{"formula": "AlBeFe2", "sg": "#139", "xc": "r2SCAN", "net magnetic moment [μB/atom]": 0.0}
{"formula": "USeS", "sg": "#189", "xc": "r2SCAN", "volume [Å³/atom]": 22}
{"formula": "FeNi8S8", "sg": "#225", "xc": "r2SCAN", "largest atomic moment [μB]": 3.01, "magnetisation [T]": 0.00, "size of the spin polarisation at Fermi level [%]": 0.0, "lead of parallel spins over the best other order [meV per magnetic atom]": -27}
{"formula": "RbZn3ScS5", "sg": "R3m", "xc": "HSEsol", "formation energy [eV/atom]": -1.4}
{"formula": "Pt2CuO4", "sg": "#131", "xc": "r2SCAN", "volume [Å³/atom]": 12}
{"formula": "NaMn4HO4", "sg": "I-4", "xc": "a study of an altermagnet's splitting in HSE06 (with r2SCAN's k-mesh correction)", "remark": "from a coarse k-mesh", "mean altermagnetic splitting in HSE06 [eV]": 0.131}
{"formula": "Cr2ScK4F12", "sg": "#43", "xc": "r2SCAN+U", "formation energy [eV/atom]": -3.3}
{"formula": "Al3CoLi6", "sg": "#99", "xc": "PBE", "volume [Å³/atom]": 16}
{"formula": "Mn3CoTlO8", "sg": "#166", "xc": "HSE06", "calculated band gap [eV]": 2.8}
{"formula": "La2RuI2", "sg": "R-3m", "xc": "r2SCAN+rVV10", "calculated band gap [eV]": 0.4}
{"formula": "ZnLiRbSe2", "sg": "#119", "xc": "HSEsol", "net magnetic moment [μB/atom]": 0.0}
{"formula": "CuSrP", "sg": "#194", "xc": "r2SCAN", "net magnetic moment [μB/atom]": 0.0}
{"formula": "EuSO4", "sg": "#63", "xc": "PBE", "volume [Å³/atom]": 16}
{"formula": "TaLaRa2O6", "sg": "#146", "xc": "r2SCANh", "formation energy [eV/atom]": -3.2}
{"formula": "TiNaCl3", "sg": "#62", "xc": "r2SCAN+U+rVV10", "density [g/cm³]": 2.70, "energy above competing phases [meV/atom]": 22}
{"formula": "RhUSi", "sg": "#62", "xc": "r2SCAN", "density [g/cm³]": 11.31, "energy above competing phases [meV/atom]": 15, "cohesive energy [eV/atom]": 5.99, "states at Fermi level [per eV per atom]": 0.94}
{"formula": "AuK", "sg": "#216", "xc": "PBE", "formation energy [eV/atom]": -0.1}
{"formula": "MnCuO4", "sg": "#15", "xc": "r2SCAN", "density [g/cm³]": 3.57, "energy above competing phases [meV/atom]": 165, "cohesive energy [eV/atom]": 4.18, "states at Fermi level [per eV per atom]": 0.01}
{"formula": "GdFe4Si4", "sg": "P4/nmm", "xc": "r2SCAN", "Young's modulus [GPa]": 269}
{"formula": "Al2PbAs2Se", "sg": "R3m", "xc": "r2SCAN", "density [g/cm³]": 5.38, "energy above competing phases [meV/atom]": 80, "cohesive energy [eV/atom]": 3.61}
{"formula": "Ru4Mo2HoGe2", "sg": "#123", "xc": "PBE", "shear modulus [GPa]": 80, "Young's modulus [GPa]": 209}
{"formula": "KTiCl3", "sg": "C2/m", "xc": "r2SCAN+U+rVV10", "volume [Å³/atom]": 25}
{"formula": "Al4Nb", "sg": "#129", "case": "compare: mixture", "xc": "PBEsol", "volume in PBEsol [Å³ per atom]": 15.82, "formation energy in PBEsol [eV per atom]": -0.312}
{"formula": "SnTl2MnPo4", "sg": "#121", "xc": "r2SCAN+rVV10", "volume [Å³/atom]": 34}
{"formula": "CoK2CsF6", "sg": "#2", "xc": "r2SCAN+U", "formation energy [eV/atom]": -2.8}
{"formula": "LiBe2", "sg": "Fd-3m", "xc": "r2SCAN", "bulk modulus [GPa]": 69}
{"formula": "Mg3MnO4", "sg": "Pm-3m", "xc": "r2SCAN", "calculated band gap [eV]": 2.2}
{"formula": "Li2Ni3RuO8", "sg": "R-3", "xc": "r2SCAN", "remark": "the magnetic order is undecided", "largest atomic moment [μB]": 1.46, "magnetisation [T]": 0.17, "lead of parallel spins over the best other order [meV per magnetic atom]": -14}
{"formula": "PbVO3", "sg": "P4mm", "xc": "r2SCAN+U", "largest atomic moment [μB]": 0.71, "magnetisation [T]": 0.00, "lead of parallel spins over the best other order [meV per magnetic atom]": -16}
{"formula": "Zn2SiS4", "sg": "#31", "xc": "r2SCANh", "formation energy [eV/atom]": -0.9}
{"formula": "δ2-MoN", "experiment": "MoN (phase not stated): formation enthalpy -70 kJ/mol", "xc": "the RPA on formation and cohesion (on PBE's orbitals)", "formation energy by the RPA [eV per atom]": -0.38, "cohesive energy by the RPA [eV per atom]": 5.99}
{"formula": "wolframite TaInO4", "sg": "#13", "xc": "DD-r2SCANH with spin-orbit coupling", "excess of the least direct gap over the band gap by DD-r2SCANH [eV]": 0.17}